DFT results

HISS run on cobalt nitride Co2N in Pnnm, orthorhombic, +5.4% shear deformation between [010] and [100] (remark: doubtful: it relaxed to a cell whose proportions differ from the given one's by over 8%; without LO-TO splitting) finished: maximum zone-center phonon frequency (no LO-TO splitting) = 685 cm^-1